DFT results

| compound | symmetry | theory | E_f [eV atom⁻¹] |
|---|---|---|---|
| tetragonal ZrCo2As2 | P4/nmm, #129 | PBEsol | -0.63 |